We ran DFT (PBEsol) on PdCo2 in P6_3/mmc, No. 194 and found that its D(E) averaged from about 0.2 eV below to about 0.2 eV above EF is 1.173 states/eV per atom, its spin polarization near EF is -78.96 % and its largest atomic spin magnetic moment is 1.871 μB.
We ran DFT (PBE) on trigonal diyttrium dioxide sulfide (-1% biaxial strain in the (11-20) plane) and found that its electron effective mass m* is 0.68 m_0.
We ran r2SCAN+rVV10 on CdTeMoO6 in P-42_1m, No. 113 (+1.2% biaxial strain in the (001) plane) and found that its calculated bandgap energy is 3.4 eV. As measured, unstrained CdTeMoO6 (tetragonal, P-421m) has a band gap of 3.59 eV.
When ScAlN2 in P4/mmm is calculated with DFT (PBEsol), the D_calc is 4.171 g/cc, the mean NN distance is 2.147 angstrom, the cell parameter a is 3.037 angstrom, the unit cell dimension c is 4.315 angstrom and the average of the 6 shortest interatomic distances from the Al site is 2.151 angstrom.
When CdZn2O3 in P63mc is calculated with PBE0@PBE, the calculated bandgap energy is 2.4 eV.
We ran DFT (PBEsol) on Be3ZnO4 in I-42m, No. 121 (+1% biaxial strain in the (001) plane) and found that its cell parameter a is 4.066 angstrom, its unit cell dimension c is 7.762 angstrom, its D_calc is 4.047 g/cc, its mean NN distance is 1.699 angstrom, its minimum distance from O to its nearest neighbors is 1.656 angstrom and its longest O bond length in the first coordination shell is 1.692 angstrom.
We ran DFT (PBE) on RuCoPd2Si8 in P4mm (+3% biaxial strain in the (001) plane) and found that its D(E) averaged from about 0.4 eV below to about 0.4 eV above EF is 0.313 states/eV per atom, its energy relative to the unstrained structure is 6.942 meV atom⁻¹ and its average in-plane stress (σxx + σyy)/2 (tensile > 0) is 2.104 GPa.
We ran DFT (PBE) on In4P2AsSb in R3m, No. 160 (+0.8% biaxial strain in the (0001) plane) and found that its energy relative to the unstrained structure is 1.181 meV atom⁻¹ and its average in-plane stress (σxx + σyy)/2 (tensile > 0) is 0.800 GPa.
We ran MACE-MPA-0 (machine-learned potential) on TiSiC2 in P3m1, No. 156 and found that its C44 is 52.37 GPa, its ν_VRH is 0.316, its polycrystalline longitudinal sound velocity is 8.986 km/s, its transverse acoustic velocity vT in polycrystalline form is 4.664 km/s and its θD from the mean sound velocity is 680.7 K.
When Al4P2AsSb in R3m, No. 160 is calculated with DFT (PBE), the volume per atom is 24 Å³/atom.
When 1T-hafnium(IV) sulfide in P-3m1, No. 164 is calculated with optB88-vdW, the calculated direct gap Eg,dir is 1.928 eV.
When Mn6Cu5Zn2 in I-42m is calculated with DFT (PBE), the heat of formation is 0.2 eV per atom.
We ran MACE-MPA-0 (machine-learned potential) on Th2BiO2I in P4mm and found that its G_VRH is 36.29 GPa, its modulus of elasticity (Hill average) is 88.81 GPa, its C11 is 128.3 GPa, its C12 is 70.33 GPa, its C13 is 41.07 GPa and its C33 is 40.24 GPa.
We ran PET-OMAD-S (machine-learned potential) on Pb4CCl4 in I4/mmm, No. 139 and found that its lowest optical-branch frequency at the BZ center (negative for an imaginary mode) is -118.7 cm-1.
We ran GW (G₀W₀@PBEsol) on GeHfN2 in R-3m, No. 166 and found that its calculated bandgap energy is 0.5 eV.
We ran DFT (PBE) on YFe2Cu5Al5 in Cm, No. 8 and found that its net spin moment is 0.0 μ_B/atom.
When In2GaAlS6 in P-6m2, No. 187 (at 2 GPa) is calculated with HSE06@PBE, the calculated direct gap Eg,dir is 1.220 eV.
When Cs2AuPCl6 in P4/mmm is calculated with DFT (PBEsol), the C44 is 9.24 GPa, the ν_VRH is 0.299, the polycrystalline longitudinal sound velocity is 3.383 km/s, the transverse acoustic velocity vT in polycrystalline form is 1.810 km/s and the θD from the mean sound velocity is 201.9 K.
We ran DFT (r2SCAN) on HfSn2GeO8 in Pmmm, No. 47 and found that its hole eff. mass (directional harmonic avg.) is 1.739 m_0.
When CuAl3 in Pm-3m, No. 221 is calculated with DFT (PBEsol) (remark: doubtful), the average electron speed at the Fermi level is 12.80 10⁵ m/s.
We ran PET-MAD-S 1.6 (machine-learned potential) on SnGeSi in P3m1 (-1.2% uniaxial strain along [0001]) and found that its volume per atom is 26 Å³/atom.
When YMoSe3 in P3m1, No. 156 (+3.6% biaxial strain in the (0001) plane, other dimensions held) is calculated with DFT (r2SCAN), the net spin moment is 0.5 μ_B/atom.
When Na4MnFe3O8 in P2/m is calculated with PBE+U, the volume per atom is 11 Å³/atom.
When Pd6GeSi2 in P-62m, No. 189 (+3% biaxial strain in the (0001) plane, other dimensions held) is calculated with DFT (PBEsol) (remark: doubtful), the energy relative to the unstrained structure is 31.19 meV atom⁻¹.